1. Hg3Ga3Se4Te2, sheet: r2SCAN mean NN distance 2.525 Å, vertical height h between the lowest and highest atoms 6.299 Å, unit cell dimension a 3.854 Å, unit-cell edge length b 21.58 Å, average of the 4 shortest interatomic distances from the Hg site 2.904 Å
2. tetragonal MnNi$_{6}$Al (P4/mmm), on the lattice of MnNi6In: r2SCAN mean NN distance 2.554 Å, average of the 12 shortest interatomic distances from the Al site 2.556 Å
3. rhombohedral MnAl$_{2}$TiO$_{6}$ (R3), +1% biaxial strain in the (0001) plane, other dimensions held: HSE06 (remark: not the ground state) mean NN distance 1.911 Å, minimum first-shell coordination distance d$_{min}$ of O 1.863 Å, longest O–neighbour distance in the first coordination sphere 2.332 Å
4. cubic Mo$_{4}$CoRh (F-43m), on the lattice of Cr4CoRh: r2SCAN mean NN distance 2.442 Å, average of the 6 shortest interatomic distances from the Mo site 2.314 Å